According to r2SCAN+rVV10 with HSE06 band edges, Se_{Ge} in Tl₂GeSe₃ (P1̄) (at the chemical potential limit most favorable to the defect) has a defect formation energy at the valence band maximum (q = +2) of 0.53 eV, a defect formation energy at the valence band maximum (q = +1) of 1.15 eV, a defect formation energy at the valence band maximum (q = 0) of 1.18 eV, a defect formation energy at the valence band maximum (q = -1) of 1.77 eV and a defect formation energy at the valence band maximum (q = -2) of 2.64 eV.